DFT results

CaAl2Si2-type BaMg2As2, (0001) face, terminated by a half layer of Ba over As
functional: r2SCAN+rVV10
remark: The ionisation energy lies outside the usual range, so it may be wrong
E_surf: 1.00 J/m²

Ba2MnPd3Sb4 in P-4m2, tetragonal, (001) face, terminated by a half layer of Ba over Sb
functional: r2SCAN+rVV10
work function: 2.28 eV

ThCr2Si2-type SrCo2Si2, single gallium impurity atom
functional: r²SCAN
remark: it replaces Si
enthalpy of solution at saturation: 0.40 eV
ΔV: 3.9 Å³ per solute atom

LaPS in Pnma, orthorhombic, point defect V_S, site 4c at 0.01 0.25 0.31, in the growth that favours it most
functional: r2SCAN with HSE06 band edges
formation energy in the +2 charge state with the Fermi level at the valence band maximum: 0.35 eV
formation energy in the +1 charge state with the Fermi level at the valence band maximum: 1.02 eV
formation energy in the 0 charge state with the Fermi level at the valence band maximum: 1.74 eV

Ba2LaAg5S6 in C2/m, monoclinic, (010) face, terminated by Ba2LaAg5S6 over Ba2LaAg5S6
functional: r²SCAN
Δz of surface Ba (positive away from the slab center): -0.17 Å
Δz of surface La (positive away from the slab center): -0.24 Å

groatite (NaCaMn2(HPO4)2(PO4)), (110) face, terminated by O over NaMnO, from the bulk band edges
functional: r2SCAN+U
valence band maximum below the vacuum level: 5.16 eV

Ruddlesden-Popper Ca3Ti2O7, point defect V_Ca, site 8b at 0.19 0.24 0.08, in the growth that favours it most
functional: r2SCAN with HSE06 band edges
formation energy in the +4 charge state with the Fermi level at the valence band maximum: 0.00 eV
formation energy in the +3 charge state with the Fermi level at the valence band maximum: -0.01 eV
formation energy in the +2 charge state with the Fermi level at the valence band maximum: 0.91 eV
formation energy in the +1 charge state with the Fermi level at the valence band maximum: 2.03 eV
formation energy in the -2 charge state with the Fermi level at the valence band maximum: 5.75 eV

AgNb3O8 in Ibam, orthorhombic, point defect Ag_Nb, site 8j at 0.24 0.23 0
functional: HSE
remark: further charges may be stable
(3-/4-) thermodynamic transition level above the valence band edge: 2.05 eV
(3-/4-) thermodynamic transition level below the conduction band edge: 0.99 eV

mixed-valence perovskite CsAuI3, (001) face, terminated by a half layer of Cs over I, from the bulk band edges
functional: HSE
valence band maximum below the vacuum level: 5.03 eV

SiC, diffusion of interstitial Hf, 4H, q=0
functional: RPA+ on HSE06's orbitals
remark: The lowest form's or the saddle's largest moves, in the smaller cell and then in HSE06, add up to over 0.8 Å, so HSE06's value is less sure; this method missed its lab check
migration barrier in the (0 0 1) plane: 1.76 eV

Ca3Zn3Te2O12 garnet, point defect Li_Zn
functional: r2SCAN with HSE06 band edges
remark: further charges may be stable
number of unpaired electrons (q = 0): 1
number of unpaired electrons (q = -1): 0.00

CdSiN2 in Pna21, orthorhombic, (100) face, terminated by N over CdSi
functional: r²SCAN
position of filled surface states above the valence band edge: 0.29 eV
depth of empty surface states below the conduction band minimum: 0.17 eV
mean of the two principal surface stresses (tension positive): -0.2 N/m

Pd5Ge in C2/m, monoclinic, (001) face, terminated by a half layer of Pd over Pd and Pd
functional: r²SCAN
E_surf: 1.47 J/m²

WS2 in P63/mmc, Ta migration by the interstitial mechanism, bulk 2H, charge 0, unpaired electrons: 5
functional: r²SCAN
remark: If the spin changes on the way, to 1 unpaired electrons, the barrier in r2SCAN could be as low as 1.19 eV; If the spin changes on the way, to 1 unpaired electrons, the barrier in HSE06 could be as low as 1.63 eV; If the spin changes on the way, to 3 unpaired electrons, the barrier in r2SCAN could be as low as 1.25 eV; If the spin changes on the way, to 3 unpaired electrons, the barrier in HSE06 could be as low as 1.65 eV
migration barrier in the (0 0 1) plane: 1.91 eV
Em (3D, upper bound): 3.21 eV

BiScTeO6 in P-31c, trigonal, (0001) face, terminated by a half layer of Bi over 3 O, from the bulk band edges
functional: r²SCAN
CBM depth below vacuum: 2.93 eV

HfZrO4 in Pc, F on O's site next to Mg on Hf's site, an ordered alloy
functional: HSE
remark: the host may rearrange around F_O–Mg_Hf(+1)
net magnetic moment of the defect with charge +1: 0 μ_B

VFe4AlSi2 in R-3m, (10-11) surface, ending in half a plane of Al over Fe
functional: r²SCAN
Δz of surface Al (positive away from the slab center): -0.08 Å

ZrSiO4 in I41/amd, tetragonal, Y_Zr-V_O complex
functional: HSE
net magnetic moment of the defect with charge +1: 0 μ_B
net magnetic moment of the defect with charge -1: 0 μ_B

O-form P2O5
functional: r2SCAN with HSE06 band edges
remark: only lower bounds
p-type Fermi-level pinning energy relative to the valence band maximum: 1.19 eV

CdCN2 in R-3m, rhombohedral, point defect Ag_Cd
functional: HSE
remark: further charges may be stable
(0/-) thermodynamic transition level above the valence band edge: 0.84 eV
(0/-) thermodynamic transition level below the conduction band edge: 2.79 eV

Bi2Ge0.5Mn0.5Te4 in R-3m, random alloy
functional: r2SCAN+rVV10
alloy mixing energy E_mix: -1.4 meV per atom
Ω (regular solution model): -0.040 eV per shared site
net spin magnetic moment per atom: 0.00 Bohr magnetons per atom
volumetric mass density: 7.32 g/cm^3
excess volume relative to Vegard's law: -0.3 %

ThAuSi in P-6m2, hexagonal, single phosphorus impurity atom
functional: r²SCAN
remark: it replaces Si
enthalpy of solution at saturation: 0.73 eV
ΔV: -2.6 Å³ per solute atom

Zr0.95Ti0.05O2 in P21/c, monoclinic, randomly mixed alloy
functional: r²SCAN
alloy mixing energy E_mix: 5.7 meV per atom
Ω (regular solution model): 0.361 eV per shared site
volumetric mass density: 5.72 g/cm^3
excess volume relative to Vegard's law: 0.2 %

CuWO3F2 in P21/m, monoclinic, (10-1) face, terminated by 2 F over W, from the bulk band edges
functional: HSE
CBM depth below vacuum: 4.59 eV